Simulation summary

[r²SCAN] TaCuAu2 (P4/mmm): mean atomic volume = 15.9 Å3/atom
[r²SCAN+rVV10] BaMo6Te3S3 (P-6): mean atomic volume = 24.8 Å3/atom
[r²SCAN] Na6RuF12 (P-1): mean atomic volume = 13.6 Å3/atom
[r²SCAN+rVV10] CsSnPS4 (Pnma): mean atomic volume = 27.0 Å3/atom
[r²SCAN] TaFe2B4 (Immm): mean atomic volume = 8.6 Å3/atom
[r²SCAN+U+rVV10] Cs2Hg2NiBr8 (P-1): mean atomic volume = 33.3 Å3/atom
[r²SCAN] Sr2EuRhO6 (P2_1/c): mean atomic volume = 13.9 Å3/atom
[r²SCAN] YMg5Ag2 (Immm): mean atomic volume = 22.0 Å3/atom
[r²SCAN+U] Ag2PbNpI8 (P-1): mean atomic volume = 42.0 Å3/atom
[r²SCAN] Mo3OsBe8 (P3m1): mean atomic volume = 10.1 Å3/atom
[r²SCAN+rVV10] K2UNp2Te6 (C2/m): mean atomic volume = 39.0 Å3/atom
[r²SCAN] Nd4PdO7 (P-1): mean atomic volume = 15.0 Å3/atom
[r²SCAN+rVV10] Ca5Sn2Bi6 (Pbam): mean atomic volume = 32.2 Å3/atom
[r²SCAN] BaV10S16 (P-1): mean atomic volume = 18.8 Å3/atom
[r²SCAN] Ta3MnFe8 (R3m): mean atomic volume = 13.2 Å3/atom
[r²SCAN] Mg2Ag4In (P1): mean atomic volume = 19.6 Å3/atom